{"compound": "Al6Fe6Ti", "space_group": "Immm, no. 71", "method": "r2SCAN meta-GGA", "bulk modulus [GPa]": 136}
{"compound": "Ca2Ta2O7", "space_group": "Cmcm", "method": "r2SCAN meta-GGA", "bulk modulus [GPa]": 150}
{"compound": "Bi2AlGa", "space_group": "I-42d, no. 122", "method": "r2SCAN+rVV10", "bulk modulus [GPa]": 45}
{"compound": "WSc2O6", "space_group": "P42/mnm, no. 136", "method": "r2SCAN meta-GGA", "bulk modulus [GPa]": 201}
{"compound": "BiPtMg", "space_group": "F-43m, no. 216", "method": "r2SCAN meta-GGA", "bulk modulus [GPa]": 92}
{"compound": "V5Te4", "space_group": "C2/m, no. 12", "method": "r2SCAN meta-GGA", "bulk modulus [GPa]": 50}
{"compound": "CuZr5Sb3", "space_group": "P63/mcm, no. 193", "method": "r2SCAN meta-GGA", "bulk modulus [GPa]": 124}
{"compound": "Ti2ScN", "space_group": "Cmmm, no. 65", "method": "r2SCAN meta-GGA", "bulk modulus [GPa]": 126}